With DFT (PBE), we obtain for Pt2GeSi(010) in P2_1/m (film thickness 7.3 Å) a N(E) within ~0.2 eV of E_F of 0.396 states/eV per atom.
With DFT (LDA), we obtain for Cd2Hg2MgZn3Se8 in Cm a harmonic average of the effective mass of holes over crystal directions of 0.108 m_0.
Calculations on In substituting for Pb (site 3 of 3) in Mg3Pb3S5Se in P3m1 (1 in 12) with PET-OMat-S (machine-learned potential) yield an energy of substitution of 0.37 eV.
With r2SCAN+D4, we obtain for face-centered cubic indium metal(311) (film thickness 9.7 Å) a WF of 3.99 eV. Measurements on In (I4/mmm) find a work function of 4.02 eV.